HfZrTi6Ge4 (Amm2) by rev-vdW-DF2 (remark: doubtful: it includes the strain energy of another functional's geometry) => alloy formation enthalpy from the I4mm parent compounds ZrTi3Ge2 and HfTi3Ge2 0.230 meV/atom